Computed values

hydroxylated (0001) surface of wurtzite ZnO with 5.6 bridging OH groups per nm², surface Zn atom (bonded to 4 O; 1.3 Å below the adsorbate-free surface's top heavy atom; one of 3 alike) beside intact adsorbed Hf(NMe2)4, coverage = 0.92/nm2 by PBEsol ΔSCF on r2SCAN+rVV10 geometries (remark: its lab check passed, but had no case like this; the slab has an unscreened polarization field; the slab's own field lowers the top's lines by roughly 0.2 eV against the substrate's; a bond of the surface opens; less sure, as electrons probably drifted into a level that the hole pulls down) → core-level Zn 2p3/2 binding-energy shift (relative to the substrate's own line) 0.40 eV